Calculated properties

formula; space group; system; functional; result
TiCrIr6 intermetallic; P-6m2; neutral Cr on the Ir site (site 2 of 2), cell size N_atoms = 24; HSE06; "DOS spin polarization near E_F 18.89 %; highest spin moment of any atom 3.152 μB"
CaTiIr2Ge; I-4m2; neutral Ti vacancy, 25-atom cell, from the pure elements; PBEsol; E_f 2.76 eV
RuB2; -; (100) film, about 10 Å thick, with Ir for the outermost Ru; TASK; N(E) within ~0.2 eV of E_F 0.225 states/eV per atom
Sc2InF7 (scandium indium fluoride); Cmmm; Zr replacing Sc, 1 of 8 replaced; r2SCAN; "lattice parameter a 6.568 Å; unit-cell edge length b 10.82 Å; cell length c 4.090 Å; avg. dopant–NN distance (7 neighbors) 2.130 Å; relative change in volume per atom 1.625 %"
AuGa2Se4 (gold gallium selenide); P-42m; Fe replacing Ga, 1 of 8 replaced; PBEsol; energy of substitution 1.06 eV
TiNiSb; F-43m; (110) surface, 10.4 Å film; r2SCAN; surface formation energy 1.15 J m-2
Ba5Sr2Ca5; C2/m; neutral Sr vacancy, 36-atom cell, from the pure elements; r2SCAN; E_f 1.02 eV
CaAg2SnS4 (calcium silver tin sulfide); I-42m; neutral native Ca interstitial, cell size N_atoms = 32; HSE06; "calculated widest DOS gap near the Fermi level E_F 1.687 eV; calculated HOMO-LUMO energy gap ΔE_HL 1.687 eV"